Simulation summary

Compound; Case; Theory; Remark; Desorption energy (E_des) of the etch product [eV]
clean β-Ga2O3(010) surface; reaction GaCl3(py)* + 3 H* (on O) → Ga vacancy holding 3 H + GaCl3(py)(g) (py = pyridine) at a top Ga atom (originally bonded to 3 O), 1.37 nm² surface cell; HSE06-D3(BJ)//r2SCAN+rVV10; "not checked against measurements; a state may be metastable; the surface is metastable, as it has a lower form"; 3.12
non-crystalline HfO2 with 6.7 F atoms per square nanometre; reaction Hf(OCH3)2* + 2 F* → Hf vacancy + HfF2(OCH3)2(g) at a top Hf atom (originally bonded to 5 F and 1 O), 1.19 nm² surface cell; RPBE//r2SCAN+rVV10; "not checked against measurements; one patch of a glass that a learned potential made; the surface is metastable, as it has a lower form"; 1.73
non-crystalline AlOF; reaction Al(NMe2)* + 2 F* → Al vacancy + AlF2(NMe2)(g) at a top Al atom (originally bonded to 4 F and 2 O), on a reconstructed surface, cell area 1.39 nm²; rev-vdW-DF2//r2SCAN+rVV10; "not checked against measurements; one site of one small amorphous model"; 4.77
(100)-oriented AgCl surface; reaction Ag(acac)* → Ag vacancy + Ag(acac)(g) at a top Ag atom (originally bonded to 4 Cl), 1.81 nm² surface cell; ωB97M-V//r2SCAN+rVV10; "not checked against measurements; the whole slab distorted, so it may not be the real surface"; 2.72
fluorinated α-Al2O3(0001), with 10.2 F per nm²; reaction AlI2* + F* → Al vacancy + AlFI2(g) at a top Al atom (originally bonded to 3 F and 3 O), in a rebuilt form of the surface, 1.37 nm² cell; ωB97M-V//r2SCAN+rVV10; "not checked against measurements; a state may be metastable; the starting site has a lower form; the surface has many rebuilt forms, and lower ones may exist"; 4.69
CoCl2(10-14) with a single extra CoCl2 formula unit; reaction Co(TMEDA)* + 2 Cl* → CoCl2(TMEDA)(g) (TMEDA = tetramethylethylenediamine) at the added Co atom (originally bonded to 4 Cl), 1.49 nm² surface cell; r2SCAN+rVV10; not checked against measurements; 1.77
α-AlF3(01-12) decorated with a single added AlF3 unit; reaction AlCl3* → AlCl3(g) at the added Al atom (originally bonded to 5 F), 1.92 nm² surface cell; r2SCAN+rVV10; "not checked against measurements; a state may be metastable"; 2.88
(100)-oriented HfF4 surface; reaction HfH4* → Hf vacancy + HfH4(g) at a top Hf atom (originally bonded to 6 F), 1.52 nm² surface cell; HSE06-D3(BJ)//r2SCAN+rVV10; not checked against measurements; 4.14
(0001)-oriented LaF3 surface; reaction La(acac)2* + F* → La vacancy + LaF(acac)2(g) at a top La atom (originally bonded to 9 F), 1.33 nm² surface cell; ωB97M-V//r2SCAN+rVV10; "not checked against measurements; a state may be metastable"; 5.81
(10-14)-oriented NiCl2 surface; reaction Ni(CH3CN)2* + 2 Cl* → Ni vacancy + NiCl2(CH3CN)2(g) at a top Ni atom (originally bonded to 5 Cl), 1.44 nm² surface cell; ωB97M-V//r2SCAN+rVV10; "not checked against measurements; another spin state is close in energy"; 2.59
clean bixbyite In2O3(111); reaction InCl3(THF)* + 3 H* (on O) → In vacancy holding 3 H + InCl3(THF)(g) at a top In atom (originally bonded to 5 O), 1.78 nm² surface cell; r2SCAN+rVV10; "not checked against measurements; a state may be metastable; the last uptake includes an O atom's return to its site"; 2.82
(-111) face of β-ZrF4; reaction Zr(CO)2* + 4 F* → Zr vacancy + ZrF4(CO)2(g) at a top Zr atom (originally bonded to 6 F), 1.80 nm² surface cell; HSE06-D3(BJ)//r2SCAN+rVV10; "not checked against measurements; a state may be metastable"; 2.13